Computed values

With DFT (r2SCAN), we obtain for La3IrGa3Sn2 (P-62m, #189) an atomic volume of 24.8 Å³/atom.
Calculations on La2IrPt3Sn4 (P-4m2) with DFT (r2SCAN) yield an atomic volume of 22.5 Å³/atom.
With DFT (r2SCAN), we obtain for FePt3Ga (C2/c, #15) an atomic volume of 14.6 Å³/atom.
With DFT (r2SCAN), we obtain for Fe2Co2Ni5 (C2/m, #12) an atomic volume of 10.9 Å³/atom.
Calculations on Y2Sc3 (I4/mmm, #139) with DFT (r2SCAN) yield an atomic volume of 28.7 Å³/atom.
With DFT (r2SCAN), we obtain for FePS (P2/m, #10) an atomic volume of 13.4 Å³/atom.
With DFT (r2SCAN), we obtain for In5Bi (C2/m) an atomic volume of 28.1 Å³/atom.
Calculations on Cs3PdCl5 (P4/mbm, #127) with r2SCAN+rVV10 yield an atomic volume of 33.9 Å³/atom.
With r2SCAN+rVV10, we obtain for Ag2PS5 (Cm, #8) an atomic volume of 21.9 Å³/atom.
With DFT (r2SCAN), we obtain for Sr2CoPdN (P4/mmm, #123) an atomic volume of 20.5 Å³/atom.
Calculations on La2TlGe2 (P4/mbm) with DFT (r2SCAN) yield an atomic volume of 27.2 Å³/atom.
Calculations on L13 Pt3Cu with DFT (r2SCAN) yield an atomic volume of 14.5 Å³/atom.
With DFT (r2SCAN), we obtain for Sr2InAl (Amm2) an atomic volume of 34.3 Å³/atom.
Calculations on Ni3Ir8 (C2/m, #12) with DFT (r2SCAN) yield an atomic volume of 13.3 Å³/atom.
With DFT (r2SCAN), we obtain for hafnium pyrophosphate (HfP2O7) (P21/c, #14) an atomic volume of 14.8 Å³/atom.
With DFT (r2SCAN), we obtain for Cu4Sb (I4/m, #87) an atomic volume of 13.8 Å³/atom.